DFT results

Formula, Space group, System, experimental value, Theory, Remark, Result
CsRbAgSbCl6, "F-43m, #216", -, -, LDA (VWN), -, hole effective mass m_h* harmonically averaged over directions 0.356 m_0
BaAlSi, "P-6m2, #187", "(11-20) facet, 6.4 Å thick", -, PBEsol, -, electron work function 3.26 eV
4H-SiC, P63mc, "(10-10) surface, 8.0 Å film, hydrogen-capped", -, PBE+D3, -, ionization potential 5.02 eV
SnMgSTe, R3m, -, -, r2SCAN+rVV10, -, a-axis lattice constant 4.099 angstrom; lattice constant c 21.00 angstrom
FePtNi2, "Pmmm, #47", "(110) facet, 4.2 Å thick", -, r2SCAN, -, density of states N(E) averaged over approximately E_F ± 0.2 eV 0.780 states/eV per atom; spin polarisation near the Fermi level -53.46 %; maximum site-projected spin moment 3.297 Bohr magnetons
HfZr7Si8, "C2, #5", -, -, PBE, -, density of states N(E) averaged over approximately E_F ± 0.4 eV 0.343 states/eV per atom; excess enthalpy over a mechanical mixture of Cmcm ZrSi and Cmcm HfSi 0.101 meV/atom
K3NaTe2O6, "P-3, #147", -, -, PBEsol, -, CBM effective mass 1.18 m_0
SnSi3C2Ge2, "P3m1, #156", "Sb at the Sn position, 1 in every 4 substituted", -, GFN1-xTB (tight binding), -, density of states N(E) averaged over approximately E_F ± 0.4 eV 0.165 states/eV per atom
tungstenite (tungsten disulfide), "P63/mmc, #194", -, "band gap = 1.3 eV (single crystal, p-type)", r2SCAN+rVV10, -, calculated electronic band gap 1.09 eV
TiTaAl2, Pmmm, "(110) surface, 4.6 Å film", -, PBEsol, -, density of states N(E) averaged over approximately E_F ± 0.2 eV 1.262 states/eV per atom
sodium sulfide (Na2S), -, "(111) film, thickness of about 11 Å, with substitution of the outermost Na by Li", -, HSE06@PBE, -, electron affinity 2.18 eV
B1 yttrium nitride, -, "neutral H in an interstitial position, 32 atoms per supercell", -, PBE, -, largest atomic shift in the host crystal 0.124 angstrom
face-centered cubic silver, -, "(001) facet, 8.1 Å thick", "work function = 4.64 eV (fcc, single crystal, (001) face)", PBEsol, -, electron work function 4.34 eV
beta-tin, -, "(100) facet, 5.9 Å thick", "Sn (I41/amd): mean surface energy = 0.673 J/m² (at melting point, in vacuum, zero creep)", SevenNet-l3i5 (machine-learned potential), -, surface energy 0.21 J/m²
silicon disulfide (SiS2), -, "In at the Si position in a sheet, 1 in every 8 substituted", -, PBE+D3, doubtful: it includes the strain energy of another functional's geometry, ΔE_sub 1.85 eV
silicon phosphide (SiP), -, "neutral Si on the P site (site 3 of 3) in a sheet, 36 atoms per supercell", -, HSE06@PBE, doubtful, calculated widest gap in the density of states around E_F 1.032 eV